| crystal | space group | system | method | remark | result |
|---|---|---|---|---|---|
| tetragonal Au7GaSn2Sb2 | I4/mmm | neutral Ga_Au defect (10-fold site), 24-atom simulation cell, with respect to the elemental phases | BEEF-vdW | doubtful: it includes the strain energy of another functional's geometry | formation enthalpy -0.10 eV |
| tetragonal BaCu2P2 | P4/nmm | (100) surface plane, slab thickness = 4.2 Å | HSE06 | - | work function Φ 3.32 eV |
| hexagonal UPt2Sn | P6_3/mmc | (11-20) surface plane, slab thickness = 4.1 Å | PBEsol | - | electronic density of states near the Fermi level (within about 0.2 eV) 2.385 states/eV per atom; spin polarization around the Fermi energy 56.04 %; largest local spin magnetic moment μ_spin 1.796 μ_B |
| γ-H4NBr | - | free-standing 2D crystal, 2-layer slab | mBEEF | - | E_vac − E_CBM 2.57 eV |
| SrAg4In8 | C2/m | neutral In vacancy (14-fold site), 26-atom cell | HSE06 | - | electronic density of states near the Fermi level (within about 0.4 eV) 0.302 states/eV per atom |
| rhombohedral Fe3Ga2 | R-3m | (10-11) surface plane, slab thickness = 10.1 Å | HSE12 | doubtful: it includes the strain energy of another functional's geometry | γ_surf 1.26 J m⁻² |
| NbCo4Au | F-43m | neutral H interstitial, 24-atom cell | r²SCAN+rVV10 | - | electronic density of states near the Fermi level (within about 0.4 eV) 0.887 states/eV per atom; spin polarization around the Fermi energy -47.41 %; M_tot per cell 23.42 μ_B; largest local spin magnetic moment μ_spin 1.836 μ_B |
| monoclinic LaAg5Zn7 | C2 | (100) surface plane, slab thickness = 13.7 Å | HSE06 | - | work function Φ 4.01 eV |
| monoclinic WMoS3Se | C2/m | - | r²SCAN+D3(BJ) | - | unit-cell parameter a 25.77 Å; b 3.199 Å; c 5.541 Å; theoretical density 6.763 g/cm^3; mean nearest-neighbour (NN) spacing 2.421 Å; β (conventional cell) 102.0 deg |
| ZrSnS4 | P21 | (100) surface, 6.2 Å film | HSE12 | - | computed lowest direct bandgap 2.876 eV |
| Rb3LaCl6 | R-3 | S substituting for Cl, 1 in 18 | HSE06 | - | unit-cell parameter a 8.261 Å; c 20.00 Å; average distance from the dopant atom to the nearest neighboring atom 2.884 Å; relative change in mean atomic volume 0.633 % |
| Ta2NbVS10 | Pm | - | LDA | - | computed VBM–CBM gap 0.61 eV |